First-principles data

Task: estimate the GGA-PBEsol result for La4Cu4O4SSe3 (P4mm).
Answer: volume per atom 17.1 Å3/atom

Q: What does SCAN give for NaAuCl4 (C2/c) (remark: doubtful: it includes the strain energy of another functional's geometry)?
A: The E_form is -1.05 eV per atom.

Q: What does GGA-PBEsol give for wurtzite CdO (P63mc) (started as Cmc21)?
A: The Hill-averaged shear modulus G_H is 16.03 GPa, the VRH Young's modulus is 45.70 GPa, the second-order elastic constant C11 is 136.4 GPa, the second-order elastic constant C12 is 104.8 GPa, the second-order elastic constant C13 is 90.93 GPa and the second-order elastic constant C33 is 103.2 GPa.

Q: What does SevenNet-l3i5 (machine-learned potential) give for Au2Ag3 (R-3m)?
A: The volume per atom is 18.0 Å3/atom.

Q: What does r2SCAN+rVV10 give for Pt2Ni9Ge (I4/mmm) (I4/mmm-ordered, unlike-pair fraction 56%) (remark: doubtful: it includes the strain energy of another functional's geometry)?
A: The E_form is -0.12 eV per atom.

Q: What does HSE give for FePt3Zn2 (P4/mmm)?
A: The calculated E_gap is 0.00 eV.

Task: estimate the PET-OMat-S (machine-learned potential) result for LiSbO2 (P4/nmm).
Answer: volume per atom 14.0 Å3/atom

Task: estimate the r2SCAN+rVV10 result for RhN2 (Pnnm).
Answer: calculated E_gap 0.00 eV